First-principles data

wurtzite CdSe (P63mc) was studied in SCAN+rVV10, where its energy per atom referenced to the NiAs-type structure equals -116.9 meV/atom.
SnTe (P6<sub>3</sub>/mmc) (starting prototype: wurtzite) was studied in DFT-LDA (remark: doubtful: it includes the strain energy of another functional's geometry), where its energy per atom referenced to the NiAs-type structure equals 129.3 meV/atom.